First-principles data

La2PdCuZn4 (space group Amm2); r²SCAN (remark: metallic, and in good metals electrons carry most of the heat); electronic contribution to the thermal conductivity at 300 K (Wiedemann–Franz law) 16 W m⁻¹ K⁻¹; bulk-to-shear modulus ratio 2.88; P-wave velocity V_P 3.82 km/s; shear sound velocity 1.86 km/s; Debye-averaged speed of sound 2.09 km/s; Debye temperature (Θ_D) 232 K; minimum lattice thermal conductivity 0.58 W m⁻¹ K⁻¹
Rh2CrSn (space group I4/mmm); r²SCAN (remark: metallic, and in good metals electrons carry most of the heat); electronic thermal conductivity at 300 K from the Wiedemann–Franz law (PBEsol) 13 W m⁻¹ K⁻¹; bulk-to-shear modulus ratio 2.02; P-wave velocity V_P 5.50 km/s; shear sound velocity 3.01 km/s; Debye-averaged speed of sound 3.35 km/s; Debye temperature (Θ_D) 403 K; minimum lattice thermal conductivity 1.0 W m⁻¹ K⁻¹
Pt2CuZn (space group I4/mmm); r²SCAN (remark: metallic, and in good metals electrons carry most of the heat); electronic contribution to the thermal conductivity at 300 K (Wiedemann–Franz law) 190 W m⁻¹ K⁻¹; bulk-to-shear modulus ratio 3.15; P-wave velocity V_P 4.32 km/s; shear sound velocity 2.04 km/s; Debye-averaged speed of sound 2.30 km/s; Debye temperature (Θ_D) 285 K; minimum lattice thermal conductivity 0.81 W m⁻¹ K⁻¹
Mn3Co3Si2 (space group R3m); r²SCAN (remark: metallic, and in good metals electrons carry most of the heat); electronic thermal conductivity at 300 K from the Wiedemann–Franz law (PBEsol) 4.9 W m⁻¹ K⁻¹; bulk-to-shear modulus ratio 1.48; P-wave velocity V_P 6.55 km/s; shear sound velocity 3.90 km/s; Debye-averaged speed of sound 4.32 km/s; Debye temperature (Θ_D) 574 K; minimum lattice thermal conductivity 1.6 W m⁻¹ K⁻¹
Sc4AgGa3 (space group P4/mmm); r²SCAN (remark: metallic, and in good metals electrons carry most of the heat); electronic contribution to the thermal conductivity at 300 K (Wiedemann–Franz law) 15 W m⁻¹ K⁻¹; bulk-to-shear modulus ratio 2.06; P-wave velocity V_P 5.13 km/s; shear sound velocity 2.79 km/s; Debye-averaged speed of sound 3.11 km/s; Debye temperature (Θ_D) 347 K; minimum lattice thermal conductivity 0.84 W m⁻¹ K⁻¹
CaScPt2 (space group P4/mmm); r²SCAN (remark: metallic, and in good metals electrons carry most of the heat); electronic contribution to the thermal conductivity at 300 K (Wiedemann–Franz law) 100 W m⁻¹ K⁻¹; bulk-to-shear modulus ratio 2.55; P-wave velocity V_P 3.87 km/s; shear sound velocity 1.96 km/s; Debye-averaged speed of sound 2.20 km/s; Debye temperature (Θ_D) 244 K; minimum lattice thermal conductivity 0.60 W m⁻¹ K⁻¹
Co2FeAl (space group P4/mmm); r²SCAN (remark: metallic, and in good metals electrons carry most of the heat); electronic thermal conductivity at 300 K from the Wiedemann–Franz law (PBEsol) 81 W m⁻¹ K⁻¹; bulk-to-shear modulus ratio 1.68; P-wave velocity V_P 7.04 km/s; shear sound velocity 4.06 km/s; Debye-averaged speed of sound 4.51 km/s; Debye temperature (Θ_D) 597 K; minimum lattice thermal conductivity 1.7 W m⁻¹ K⁻¹
Ag2AuIn (space group I-4m2); r²SCAN (remark: metallic, and in good metals electrons carry most of the heat); electronic contribution to the thermal conductivity at 300 K (Wiedemann–Franz law) 120 W m⁻¹ K⁻¹; bulk-to-shear modulus ratio 4.79; P-wave velocity V_P 3.33 km/s; shear sound velocity 1.35 km/s; Debye-averaged speed of sound 1.52 km/s; Debye temperature (Θ_D) 172 K; minimum lattice thermal conductivity 0.48 W m⁻¹ K⁻¹
TmRuGe (space group Pnma); r²SCAN (remark: metallic, and in good metals electrons carry most of the heat); electronic contribution to the thermal conductivity at 300 K (Wiedemann–Franz law) 11 W m⁻¹ K⁻¹; bulk-to-shear modulus ratio 2.65; P-wave velocity V_P 4.47 km/s; shear sound velocity 2.24 km/s; Debye-averaged speed of sound 2.51 km/s; Debye temperature (Θ_D) 286 K; minimum lattice thermal conductivity 0.73 W m⁻¹ K⁻¹
Rh3Al (space group I4/mmm); r²SCAN (remark: metallic, and in good metals electrons carry most of the heat); electronic contribution to the thermal conductivity at 300 K (Wiedemann–Franz law) 20 W m⁻¹ K⁻¹; bulk-to-shear modulus ratio 2.28; P-wave velocity V_P 6.12 km/s; shear sound velocity 3.22 km/s; Debye-averaged speed of sound 3.60 km/s; Debye temperature (Θ_D) 448 K; minimum lattice thermal conductivity 1.2 W m⁻¹ K⁻¹
RbAu5 (space group P6/mmm); r²SCAN (remark: metallic, and in good metals electrons carry most of the heat); electronic contribution to the thermal conductivity at 300 K (Wiedemann–Franz law) 49 W m⁻¹ K⁻¹; bulk-to-shear modulus ratio 3.15; P-wave velocity V_P 3.02 km/s; shear sound velocity 1.42 km/s; Debye-averaged speed of sound 1.60 km/s; Debye temperature (Θ_D) 170 K; minimum lattice thermal conductivity 0.42 W m⁻¹ K⁻¹
cubic Laves phase EuIr2; r²SCAN (remark: metallic, and in good metals electrons carry most of the heat); electronic thermal conductivity at 300 K from the Wiedemann–Franz law (PBEsol) 12 W m⁻¹ K⁻¹; bulk-to-shear modulus ratio 2.69; P-wave velocity V_P 4.12 km/s; shear sound velocity 2.05 km/s; Debye-averaged speed of sound 2.30 km/s; Debye temperature (Θ_D) 260 K; minimum lattice thermal conductivity 0.66 W m⁻¹ K⁻¹
ordered Ba0.5Sr0.5Zn2 (space group Imm2); r²SCAN (remark: metallic, and in good metals electrons carry most of the heat); electronic contribution to the thermal conductivity at 300 K (Wiedemann–Franz law) 9.8 W m⁻¹ K⁻¹; bulk-to-shear modulus ratio 3.29; P-wave velocity V_P 3.02 km/s; shear sound velocity 1.40 km/s; Debye-averaged speed of sound 1.58 km/s; Debye temperature (Θ_D) 162 K; minimum lattice thermal conductivity 0.38 W m⁻¹ K⁻¹
MoAl (space group P4/nmm); r²SCAN (remark: metallic, and in good metals electrons carry most of the heat); electronic contribution to the thermal conductivity at 300 K (Wiedemann–Franz law) 50 W m⁻¹ K⁻¹; bulk-to-shear modulus ratio 1.61; P-wave velocity V_P 6.98 km/s; shear sound velocity 4.07 km/s; Debye-averaged speed of sound 4.52 km/s; Debye temperature (Θ_D) 542 K; minimum lattice thermal conductivity 1.4 W m⁻¹ K⁻¹
Sc2AsS (space group P63/mmc); r²SCAN (remark: metallic, and in good metals electrons carry most of the heat); electronic contribution to the thermal conductivity at 300 K (Wiedemann–Franz law) 30 W m⁻¹ K⁻¹; bulk-to-shear modulus ratio 1.51; P-wave velocity V_P 6.54 km/s; shear sound velocity 3.87 km/s; Debye-averaged speed of sound 4.29 km/s; Debye temperature (Θ_D) 475 K; minimum lattice thermal conductivity 1.1 W m⁻¹ K⁻¹
V5Zn (space group Cmmm); r²SCAN (remark: metallic, and in good metals electrons carry most of the heat); electronic contribution to the thermal conductivity at 300 K (Wiedemann–Franz law) 16 W m⁻¹ K⁻¹; bulk-to-shear modulus ratio 2.21; P-wave velocity V_P 5.71 km/s; shear sound velocity 3.03 km/s; Debye-averaged speed of sound 3.39 km/s; Debye temperature (Θ_D) 422 K; minimum lattice thermal conductivity 1.1 W m⁻¹ K⁻¹
In3Se (space group R-3m); r²SCAN+rVV10 (remark: metallic, and in good metals electrons carry most of the heat); charge-carrier thermal conductivity LσT at 300 K calculated with r²SCAN 25 W m⁻¹ K⁻¹; bulk-to-shear modulus ratio 2.14; P-wave velocity V_P 3.21 km/s; shear sound velocity 1.72 km/s; Debye-averaged speed of sound 1.92 km/s; Debye temperature (Θ_D) 193 K; minimum lattice thermal conductivity 0.42 W m⁻¹ K⁻¹
Sc3ZrSn2 (space group P-4m2); r²SCAN (remark: metallic, and in good metals electrons carry most of the heat); electronic contribution to the thermal conductivity at 300 K (Wiedemann–Franz law) 8.4 W m⁻¹ K⁻¹; bulk-to-shear modulus ratio 1.90; P-wave velocity V_P 4.95 km/s; shear sound velocity 2.75 km/s; Debye-averaged speed of sound 3.06 km/s; Debye temperature (Θ_D) 317 K; minimum lattice thermal conductivity 0.70 W m⁻¹ K⁻¹
Ta3Nb3Ir2 (space group Pmm2); r²SCAN (remark: metallic, and in good metals electrons carry most of the heat); electronic contribution to the thermal conductivity at 300 K (Wiedemann–Franz law) 33 W m⁻¹ K⁻¹; bulk-to-shear modulus ratio 2.00; P-wave velocity V_P 5.29 km/s; shear sound velocity 2.89 km/s; Debye-averaged speed of sound 3.23 km/s; Debye temperature (Θ_D) 374 K; minimum lattice thermal conductivity 0.93 W m⁻¹ K⁻¹
HfRhIrIn (space group I-4m2); r²SCAN (remark: metallic, and in good metals electrons carry most of the heat); electronic contribution to the thermal conductivity at 300 K (Wiedemann–Franz law) 74 W m⁻¹ K⁻¹; bulk-to-shear modulus ratio 2.17; P-wave velocity V_P 4.77 km/s; shear sound velocity 2.55 km/s; Debye-averaged speed of sound 2.84 km/s; Debye temperature (Θ_D) 331 K; minimum lattice thermal conductivity 0.84 W m⁻¹ K⁻¹
Sr2AgSn3 (space group Cm); r²SCAN (remark: metallic, and in good metals electrons carry most of the heat); electronic thermal conductivity at 300 K from the Wiedemann–Franz law (PBEsol) 5.1 W m⁻¹ K⁻¹; bulk-to-shear modulus ratio 3.26; P-wave velocity V_P 3.18 km/s; shear sound velocity 1.48 km/s; Debye-averaged speed of sound 1.67 km/s; Debye temperature (Θ_D) 162 K; minimum lattice thermal conductivity 0.36 W m⁻¹ K⁻¹
K2Au3 (space group Immm); r²SCAN (remark: metallic, and in good metals electrons carry most of the heat); electronic contribution to the thermal conductivity at 300 K (Wiedemann–Franz law) 45 W m⁻¹ K⁻¹; bulk-to-shear modulus ratio 2.43; P-wave velocity V_P 2.75 km/s; shear sound velocity 1.42 km/s; Debye-averaged speed of sound 1.58 km/s; Debye temperature (Θ_D) 157 K; minimum lattice thermal conductivity 0.34 W m⁻¹ K⁻¹
LaPdGa2Al4 (space group P4/mmm); r²SCAN (remark: metallic, and in good metals electrons carry most of the heat); electronic contribution to the thermal conductivity at 300 K (Wiedemann–Franz law) 46 W m⁻¹ K⁻¹; bulk-to-shear modulus ratio 1.62; P-wave velocity V_P 5.68 km/s; shear sound velocity 3.31 km/s; Debye-averaged speed of sound 3.67 km/s; Debye temperature (Θ_D) 410 K; minimum lattice thermal conductivity 0.96 W m⁻¹ K⁻¹
ordered Sc5Ge1.5Si1.5 (space group P-62m); r²SCAN (remark: metallic, and in good metals electrons carry most of the heat); electronic contribution to the thermal conductivity at 300 K (Wiedemann–Franz law) 8.0 W m⁻¹ K⁻¹; bulk-to-shear modulus ratio 1.22; P-wave velocity V_P 6.99 km/s; shear sound velocity 4.37 km/s; Debye-averaged speed of sound 4.82 km/s; Debye temperature (Θ_D) 529 K; minimum lattice thermal conductivity 1.2 W m⁻¹ K⁻¹
Mg3Rh2CuIn3 (space group P-62m); r²SCAN (remark: metallic, and in good metals electrons carry most of the heat); electronic contribution to the thermal conductivity at 300 K (Wiedemann–Franz law) 39 W m⁻¹ K⁻¹; bulk-to-shear modulus ratio 2.42; P-wave velocity V_P 4.46 km/s; shear sound velocity 2.31 km/s; Debye-averaged speed of sound 2.58 km/s; Debye temperature (Θ_D) 294 K; minimum lattice thermal conductivity 0.74 W m⁻¹ K⁻¹
TiWB2 (space group Amm2); r²SCAN (remark: metallic, and in good metals electrons carry most of the heat); electronic contribution to the thermal conductivity at 300 K (Wiedemann–Franz law) 59 W m⁻¹ K⁻¹; bulk-to-shear modulus ratio 1.23; P-wave velocity V_P 7.73 km/s; shear sound velocity 4.83 km/s; Debye-averaged speed of sound 5.32 km/s; Debye temperature (Θ_D) 729 K; minimum lattice thermal conductivity 2.1 W m⁻¹ K⁻¹
CaAg2Al3 (space group P6/mmm); r²SCAN (remark: metallic, and in good metals electrons carry most of the heat); electronic contribution to the thermal conductivity at 300 K (Wiedemann–Franz law) 69 W m⁻¹ K⁻¹; bulk-to-shear modulus ratio 1.49; P-wave velocity V_P 5.62 km/s; shear sound velocity 3.34 km/s; Debye-averaged speed of sound 3.70 km/s; Debye temperature (Θ_D) 412 K; minimum lattice thermal conductivity 0.96 W m⁻¹ K⁻¹
WNi2 (space group Immm); r²SCAN (remark: metallic, and in good metals electrons carry most of the heat); electronic contribution to the thermal conductivity at 300 K (Wiedemann–Franz law) 48 W m⁻¹ K⁻¹; bulk-to-shear modulus ratio 2.46; P-wave velocity V_P 5.57 km/s; shear sound velocity 2.86 km/s; Debye-averaged speed of sound 3.20 km/s; Debye temperature (Θ_D) 415 K; minimum lattice thermal conductivity 1.2 W m⁻¹ K⁻¹
ZrTiGe (space group P-62m); r²SCAN (remark: metallic, and in good metals electrons carry most of the heat); electronic contribution to the thermal conductivity at 300 K (Wiedemann–Franz law) 19 W m⁻¹ K⁻¹; bulk-to-shear modulus ratio 1.64; P-wave velocity V_P 6.23 km/s; shear sound velocity 3.61 km/s; Debye-averaged speed of sound 4.01 km/s; Debye temperature (Θ_D) 454 K; minimum lattice thermal conductivity 1.1 W m⁻¹ K⁻¹
ErNi4B (space group P6/mmm); r²SCAN (remark: metallic, and in good metals electrons carry most of the heat); electronic contribution to the thermal conductivity at 300 K (Wiedemann–Franz law) 40 W m⁻¹ K⁻¹; bulk-to-shear modulus ratio 2.09; P-wave velocity V_P 5.55 km/s; shear sound velocity 3.00 km/s; Debye-averaged speed of sound 3.35 km/s; Debye temperature (Θ_D) 436 K; minimum lattice thermal conductivity 1.2 W m⁻¹ K⁻¹
C15 LaPt2; r²SCAN (remark: metallic, and in good metals electrons carry most of the heat); electronic contribution to the thermal conductivity at 300 K (Wiedemann–Franz law) 26 W m⁻¹ K⁻¹; bulk-to-shear modulus ratio 2.45; P-wave velocity V_P 4.05 km/s; shear sound velocity 2.08 km/s; Debye-averaged speed of sound 2.33 km/s; Debye temperature (Θ_D) 256 K; minimum lattice thermal conductivity 0.62 W m⁻¹ K⁻¹; vs lab value: Debye temperature 236 K
Mn2RuSn (space group I-4m2); r²SCAN (remark: metallic, and in good metals electrons carry most of the heat); electronic thermal conductivity at 300 K from the Wiedemann–Franz law (PBEsol) 19 W m⁻¹ K⁻¹; bulk-to-shear modulus ratio 1.89; P-wave velocity V_P 5.09 km/s; shear sound velocity 2.84 km/s; Debye-averaged speed of sound 3.16 km/s; Debye temperature (Θ_D) 378 K; minimum lattice thermal conductivity 0.97 W m⁻¹ K⁻¹